When Ru2Al3 (space group I4/mmm, No. 139) is calculated with DFT (PBEsol), the formation energy is -0.67 eV atom⁻¹.
We ran MACE-MPA-0 (machine-learned potential) on AlRhTa2O8 (space group Imm2, No. 44) and found that its formation energy is -2.57 eV atom⁻¹.
We ran PET-MAD-S 1.6 (machine-learned potential) on PbSiGe18 (space group Pm) and found that its formation energy is 0.05 eV atom⁻¹.
When RuCoIrNiSi8 (space group P2/m) is calculated with PET-OMat-S (machine-learned potential), the formation energy is -0.40 eV atom⁻¹.
We ran LAK on Al3P2As (space group C222, No. 21) (remark: doubtful: it includes the strain energy of another functional's geometry) and found that its formation energy is -0.69 eV atom⁻¹.
When ZrRuN2 (space group R-3m) is calculated with rev-vdW-DF2 (remark: doubtful: it includes the strain energy of another functional's geometry), the formation energy is -0.96 eV atom⁻¹.
We ran DFT (PBE) on Mo2Ga5 (space group P4/mbm, No. 127) and found that its formation energy is -0.11 eV atom⁻¹.
We ran SevenNet-l3i5 (machine-learned potential) on Co2PtNi3Si6 (space group Pm, No. 6) and found that its formation energy is -0.48 eV atom⁻¹.
We ran DFT (r2SCAN) on AlInGa2Sb2As2 (space group Pm) and found that its formation energy is -0.31 eV atom⁻¹.
When Cu2SSe (space group P3m1) is calculated with DFT (r2SCAN) (remark: doubtful: it includes the strain energy of another functional's geometry), the formation energy is -0.20 eV atom⁻¹.
We ran MACE-MPA-0+D3(BJ) (machine-learned potential) on magnesium orthotellurate (Mg3TeO6) (space group R-3, No. 148) and found that its formation energy is -2.39 eV atom⁻¹.
We ran DFT (PBE) on ZrTiN2 (space group P4/mmm, No. 123) and found that its formation energy is -1.68 eV atom⁻¹.
When a sheet of ZrSnSe4 (space group P2/m) (1 layer) is calculated with PET-OMAD-S (machine-learned potential) (remark: doubtful: it includes the strain energy of another functional's geometry), the formation energy is -0.78 eV atom⁻¹.
When niobium tetrabromide (NbBr4) (space group C2/m, No. 12) is calculated with vdW-DF-cx, the formation energy is -1.47 eV atom⁻¹.
When lithium zinc germanate (Li2ZnGeO4) (space group C2/m, No. 12) is calculated with MACE-MPA-0 (machine-learned potential), the formation energy is -1.88 eV atom⁻¹.
When HfTi3O8 (space group I-42m, No. 121) is calculated with SCAN (remark: doubtful: it includes the strain energy of another functional's geometry), the formation energy is -3.45 eV atom⁻¹.
When ScAl2InO6 (space group R3, No. 146) is calculated with DFT (r2SCAN) (remark: doubtful: it includes the strain energy of another functional's geometry), the formation energy is -3.03 eV atom⁻¹.
When galena (lead(II) sulfide) (space group Fm-3m, No. 225) is calculated with DFT (PBE) (remark: doubtful: it includes the strain energy of another functional's geometry), the formation energy is -0.55 eV atom⁻¹. Experimentally, it has a formation enthalpy of -100.4 kJ/mol (298 K).
When Zr2Co6Cu6P7 (space group Pm, No. 6) is calculated with DFT (r2SCAN) (remark: doubtful: it includes the strain energy of another functional's geometry), the formation energy is -0.47 eV atom⁻¹.
We ran r2SCAN+rVV10 on NbWTi2O8 (space group Pm, No. 6) (remark: doubtful: it includes the strain energy of another functional's geometry) and found that its formation energy is -2.86 eV atom⁻¹.
We ran DFT (r2SCAN) on LaYAl2O6 (space group R32, No. 155) and found that its formation energy is -3.66 eV atom⁻¹.
We ran DFT (PBEsol) on gallium(II) chloride (GaCl2) (space group Pnna, No. 52) and found that its formation energy is -1.04 eV atom⁻¹. In the lab, GaCl2 (Pnna) shows a formation enthalpy of -168.2 kcal/mol for Ga2Cl4.
When Mg2Pt2TiMnO8 (space group C2/m, No. 12) is calculated with DFT (PBEsol), the formation energy is -1.78 eV atom⁻¹.
When GeSiO4 (space group F222, No. 22) is calculated with DFT (PBEsol) (remark: doubtful: it includes the strain energy of another functional's geometry), the formation energy is -2.15 eV atom⁻¹.
We ran MACE-MPA-0+D3(BJ) (machine-learned potential) on ZnGaAlO4 (space group Imma, No. 74) and found that its formation energy is -2.41 eV atom⁻¹.
When InSbSeTe2 (space group Imm2, No. 44) is calculated with DFT (PBE) (remark: doubtful: it includes the strain energy of another functional's geometry), the formation energy is -0.12 eV atom⁻¹.
We ran PBE+D3(BJ) on aurivilliusite (Hg2OI) and found that its formation energy is -0.40 eV atom⁻¹.
When Al8C4S3O (space group R3m, No. 160) is calculated with MACE-MPA-0 (machine-learned potential), the formation energy is -0.72 eV atom⁻¹.
We ran vdW-DF-cx on Ga2AlAs2Sb (space group I-4m2, No. 119) (remark: doubtful: it includes the strain energy of another functional's geometry) and found that its formation energy is -0.28 eV atom⁻¹.
We ran DFT (PBE) on SiGe (space group P6_3mc, No. 186) and found that its formation energy is 0.03 eV atom⁻¹.
We ran DFT (PBE) on HfZrMo2S8 (space group Pm) (remark: doubtful: it includes the strain energy of another functional's geometry) and found that its formation energy is -1.08 eV atom⁻¹.
We ran r2SCAN+rVV10 on GeSb2Se2Te2 (space group R3m, No. 160) (remark: doubtful: it includes the strain energy of another functional's geometry) and found that its formation energy is -0.15 eV atom⁻¹.